{"compound": "regular Si-Si bond with added H near the SiO2/Si(001) interface (model 3)", "system": "1.6 Å into the Si from interface 1", "method": "TASK", "remark": "one site in one model; the passivant doesn't stay bonded at the defect; the defect moves or rebonds away from this site; the same calculation in HSE06 missed its lab check", "0/-1 CTL with respect to the VBM of Si [eV]": 0.80}
{"compound": "interstitial H near the interface of Si4O5N2 on Si(001)", "system": "1.9 Å into the amorphous Si4O5N2 from interface 2, bonded to 1 N at charge +1, bonded to 1 Si at charge -1", "method": "TASK", "remark": "one site in one model; a metastable level in HSE06; the same calculation in HSE06 missed its lab check", "+1/0 CTL with respect to the VBM of Si [eV]": 0.88}
{"compound": "interstitial H in the Si3N4/Si(001) interface region", "system": "0.3 Å into the Si from interface 2, bonded to 1 N at charge +1, bonded to 1 Si at charge -1", "method": "r2SCAN meta-GGA", "remark": "one site in one model; a metastable level in HSE06; the H stays a proton, with its electrons on the stack's own atoms; the same calculation in HSE06 missed its lab check", "+1/0 CTL with respect to the VBM of Si [eV]": 0.55}
{"compound": "Si dangling bond (two Si and one O back bonds) near the interface of La-doped HfO2/SiO2/Si(001)", "system": "0.4 Å into the Si from interface 4, the lower (001) face of Si against SiO2", "method": "r2SCAN meta-GGA", "remark": "one site in one model; one charge is only metastable; the same calculation in HSE06 failed its lab check", "+1/0 CTL with respect to the VBM of Si [eV]": -0.01, "0/-1 CTL with respect to the VBM of Si [eV]": 0.89}
{"compound": "a Si vacancy near the interface of HfO2 on Si(001)", "system": "1.7 Å into the Si from interface 1, the upper (001) face of Si against HfO2, at a site bonded to 4 Si", "method": "HISS", "remark": "one site in one model; one charge is only metastable; includes a wider rearrangement of the stack; not converged with the cell's size; the same calculation in HSE06 missed its lab check", "+1/0 CTL with respect to the VBM of Si [eV]": 1.81}